Simulation summary

interstitial H at the (10 -6 -4 1)/(8 -6 -2 -9) asymmetric grain boundary (70°) of hcp Ru, site ranked 58 of 112 from the most stable by a learned potential, 0.99 solute atoms per nm² by r2SCAN (remark: it moved off that site as it relaxed) → shortest H-Ru distance 1.83 Å, Bader charge of the H solute -0.20 e, Voronoi volume of the H solute 10.0 Å³